LDA + Kubo-Greenwood on PBEsol geometries run on Mo (Im-3m), random substitution of molybdenum by bromine, 6.0 per 100 lattice sites, atoms at rest, averaged over directions finished: residual (zero-temperature) resistivity = 48.9 micro-ohm cm, concentration-normalised residual resistivity of the defects = 8.2 μΩ cm per % of sites
r²SCAN run on indium zinc oxide (amorphous, 1 In per 2 Zn), O atom (bonded to 1 In and 3 Zn; to 4 Zn without the defect; 3.24 Å from the defect) at interstitial H (charge -1; as a hydroxyl; nearest metals Zn at 2.4 Å, Zn at 2.4 Å, In at 2.6 Å, In at 2.7 Å and Zn at 2.7 Å) (remark: such values missed their lab check; a learned potential made the glass; it may ionize in a larger cell; metals trap two of the electrons, and in HSE06 such forms are almost never as stable as charge +1; includes a lasting rearrangement of the glass) finished: ¹⁷O quadrupole coupling constant (C_Q) = -3.06 MHz, electric field gradient asymmetry parameter = 0.71
HISS + one-dimensional multiphonon theory with HSE06 coupling run on rutile SnO2 (P4_2/mnm), Y dopant on a Sn site, net spin 2 μB at charge +1 and 1 μB at charge 0 (remark: other routes probably dominate; such values missed their lab check badly, and real capture can be far faster) finished: direct nonradiative multiphonon electron capture cross section at T = 300 K, initial charge state +1 = 2.7e-24 cm²
rev-vdW-DF2 run on CH3CH adsorbate on NiAl(100), Al-terminated finished: Bader net charge Q_ads = -1.34 e, adsorption-induced work function change at a coverage of one adsorbate per 1.0 nm² = -0.04 eV, maximum harmonic vibrational wavenumber of the adsorbate = 2949 cm⁻¹
RPBE//rev-vdW-DF2 run on Al(CH3)2 adsorbate on the Al-terminated (100) surface of RuAl precovered with 3.1 C₅H₅ per nm², 1.61 nm² cell (remark: the same calculation in rev-vdW-DF2 missed its lab check on clean surfaces; an adsorbed state may be short-lived; the clean surface's cell may differ in width; it binds differently on the clean surface) finished: adsorption energy difference from the bare surface (positive if weaker) = 0.28 eV
RPBE//r2SCAN+rVV10 run on fluorinated α-Al2O3(0001), with 5.1 terminal F and 5.1 bridging F per nm², etch step *AlF2 + *O + HF(g) + HF(g) → *AlF2-F + *O-H + HF(g) (HF splitting its H-F bond over AlF2 and O, with a second HF as the proton's relay), 1.37 nm² cell (remark: not checked against measurements; a barrierless path may exist; a higher saddle may lie on the way; the molecule first splits at other atoms; the product isn't quite the equation's; the saddle covers only a later part of the step; the saddle covers only part of the step) finished: activation energy E_a of the reverse reaction from an intermediate = 0.17 eV
r²SCAN run on gallium zinc oxide (amorphous, 5 Ga per 1 Zn), O atom (bonded to 3 Ga; 2.57 Å from the defect) at an O vacancy holding one H (charge -1; as H on metal; the missing O was bonded to 2 Ga and 1 Zn; nearest metals Ga at 1.4 Å, Ga at 1.8 Å, Zn at 2.8 Å, Ga at 3.2 Å and Ga at 3.3 Å) (remark: not checked against measurements; a learned potential made the glass; metals trap two of the electrons; without the cell's charged background, about 0.2 eV higher per unit of positive charge; with the core hole its sign may differ) finished: ΔE_B(O 1s, initial state) with respect to the pristine-film O average = -0.21 eV, initial-state O 1s core-level binding energy shift relative to the same atom in the defect-free structure = -0.54 eV
ωB97M-V/C-PCM//B3LYP-D4 run on aqueous-phase Si–O bond cleavage by H2O in a Si(CH3)2(OH)-OH cluster model of low-k organosilicate glass, 3 further explicit waters, in pure water, associative path (remark: this method missed its lab check) finished: product-complex free energy at 25 °C, referenced to the free reactants = 10.1 kJ mol⁻¹
r2SCAN+rVV10 run on short-circuited TiN(111)/Hf0.5Zr0.5O2(001)/TiN(111) capacitor with a polar Pca2_1 film and Ti-terminated electrodes, 8 cation planes thick, ordered alloy, rock-salt TiN strained to fit the film, abrupt single-domain model, polarization counted from cubic fluorite, with W in place of all the outermost cations and 1 O added for each outermost cation at its top interface, polarized away from the top interface, at the interface that the polarization points away from (remark: not checked against measurements; the film became distorted at an interface; the film reconstructed here) finished: interfacial separation (outermost film cations to first electrode plane) = 2.55 Å, buckling of the interfacial electrode plane = 0.26 Å, QTAIM charge per unit area on the closer half of the electrode = 9.84 e/nm², mean QTAIM charge of the outermost O atoms in the film = -1.18 e, max. height of film O above the film's terminating cation layer = 1.50 Å
RPBE//rev-vdW-DF2 run on *CH2CCH2 → *CH2CCH + *H over Pt(111) finished: energy barrier for the surface reaction from the adsorbed initial state = 0.85 eV, E_TS − E(gas-phase reactant) = -0.44 eV
B3LYP-D4/C-PCM run on the first intermediate in the aqueous cleavage of the Si-N bond of Si(NHSiH3)2(NH2)-NHSiH3 (a cluster model of silicon nitride) by F⁻ with NH4⁺, 3 further explicit waters, etchant at 1 mol/L, its parts already together, associative path; at this point: adduct finished: Si–N distance to the leaving group = 1.742 Å, Si–F distance to the incoming group = 1.748 Å, angle subtended at the central atom by the added group and the leaving group = 90 deg
HSE06 run on ordered Sc0.125Al0.875N (Cm), Ca dopant on a Sc site, an ordered alloy (remark: a lower state may be missing; a charge may not be stable; the host's gap may be too narrow; not checked against measurements) finished: charge-state transition level (+2/+1) referenced to the VBM = 0.43 eV, charge-state transition level (+2/+1) under the CBM = 4.92 eV, charge-state transition level (+1/0) referenced to the VBM = 0.53 eV, charge-state transition level (+1/0) under the CBM = 4.82 eV
r2SCAN+rVV10 run on a shorted capacitor of wurtzite Al0.67Sc0.33N (0001) between Mo(110) electrodes, 8 cation planes thick, ordered alloy with zigzag chains of the rarer cation, bcc Mo strained to fit the film, abrupt single-domain model, with 1/3 N added for each outermost cation at its top interface, polarized away from the top interface, planes counted from the interface that the polarization points away from (remark: not checked against measurements; an electrode reconstructed) finished: out-of-plane polar displacement of cations relative to anions in cation layer 7 = 0.51 Å, out-of-plane polar displacement of cations relative to anions in cation layer 8 = 0.54 Å
r2SCAN+rVV10 on rescaled r2SCAN geometries run on AlTa2C (P6_3/mmc), one F atom captured by the C monovacancy, F next to 3 Ta and 3 Al, including the vacancy's formation, F taken from HF with release of H2, removed C referred to the pure element (remark: not checked against measurements; a site further from the vacancy may bind it more) finished: energy of solution ΔE_sol (ZPE not included) = 3.44 eV, energy of solution corrected for zero-point vibrations using r2SCAN frequencies = 3.39 eV
PBEsol on HSE06 geometries run on bixbyite In2O3 (Ia-3), Zn dopant on an In site adjacent to a Zn dopant on an In site, charge -1, spin 1/2, on the In site with 6 O at a mean 2.18 Å and the In site with 6 O at a mean 2.19 Å, about C1 symmetry, nucleus: In with 6 O at 2.14 to 2.25 Å, 2.25 Å from the atom with the most spin (remark: this charge is never the stable one; the isotropic part lacks core polarization) finished: ¹¹⁵In isotropic hyperfine constant = -107 MHz, axial component of the ¹¹⁵In hyperfine tensor, (A∥ − a_iso)/2 = -1.68 MHz
harmonic transition-state theory on rev-vdW-DF2 run on *RhCl(CO)2 → *Rh(CO)2 + *Cl on NH*-precovered Rh(211), 7.5 NH* nm⁻², 1.07 nm² cell (remark: this method missed its lab check on clean surfaces' barriers; the layer rearranges into a higher form than its reference, and a lower one may exist; an adsorbed state may be short-lived; may be too fast, as any rise to the separated fragments isn't counted) finished: log10(k_f/s⁻¹) at 200 °C = 12.5, log10(k_f/s⁻¹) at 300 °C = 12.5, log10(k_f/s⁻¹) at 400 °C = 12.5
r²SCAN run on Pt2Al3 (P-3m1), free-standing 2.99 nm thick (10-10) film, 25 atomic layers, both faces Al-terminated finished: relaxed interlayer distance between layers 1 and 2 from the top = 1.197 Å, relaxed interlayer distance between layers 2 and 3 from the top = 1.208 Å, relaxed interlayer distance between layers 3 and 4 from the top = 1.161 Å
rev-vdW-DF2 run on subsurface interstitial P under the Pd(111) surface, 1.7 P atoms/nm², most stable site 2.15 to 4.3 Å deep finished: P z-coordinate relative to the top atoms of the clean slab (positive towards vacuum) = -3.23 Å, distance between P and the closest Pd atom = 2.17 Å, P Bader charge = 0.74 e
DD-PBE0 on HSE06 geometries run on beta-Si3N4 (P6_3/m), vanadium dopant on a Si site, charge -1, spin 1, about Cs symmetry, nucleus: Si with 4 N at 1.67 to 1.75 Å, 3.07 Å from the atom with the most spin, mean of 2 alike finished: ∫(ρ↑ − ρ↓) dV over the atom's Voronoi cell = 0.008 electrons
RPBE run on Ta diffusion along the (21-31) twin boundary in hcp Ru (remark: the same calculation in r2SCAN missed its lab check) finished: migration barrier of the Ta_Ru–V_Ru complex in the [-12-1-3] direction = 2.15 eV, migration barrier of the pair of substitutional Ta and a vacancy on Ru sites (in the plane, perpendicular to [-12-1-3]) = 2.15 eV
one-shot HSE06 on r2SCAN+rVV10 orbitals and geometries run on a free-standing (101) film of 6 cation layers cut from anatase (I41/amd) TiO2, 2×1 cell, bare, doped with 2 Y for Ti and 1 O vacancy per 39 Å² cell, dopants in the middle layers (remark: not checked against measurements) finished: solution energy (taking up bixbyite Y2O3 and giving off rutile TiO2) = 1.113 eV per Y
r2SCAN+rVV10 run on PH3 on the AlN(10-10) surface, terminated by F on the outermost Al and H on the outermost N, one per atom, coverage 1.08 per nm², intact finished: shortest nonbonded P···H distance between adsorbate P and surface H = 2.70 Å, largest Δd(P-H) on adsorption = -0.005 Å
HSE06 run on ordered Ga0.875Al0.125As (F-43m), Na dopant on an Al site, an ordered alloy (remark: spin-orbit coupling matters here, and is left out; may be too deep; a charge may not be stable; a less sure level) finished: charge-state transition level (-1/-2) referenced to the VBM = 0.61 eV, charge-state transition level (-1/-2) under the CBM = 0.87 eV
rev-vdW-DF2 run on OH-terminated monoclinic HfO2(001) (7.6 bridging OH nm⁻²), band of the antisymmetric Hf-O stretch of OH bonded to two Hf (mixed with the antisymmetric Hf-O stretch of O bonded to two Hf and Mo; 2 modes per cell) at the reacting site before the step O-H* + O-MoO2Cl* → (O)2MoO2* + HCl (earlier: MoO2Cl2 binds at O-H and loses Cl as HCl), 1.1 nm² cell finished: avg. bond length (stretching bonds) = 2.091 Å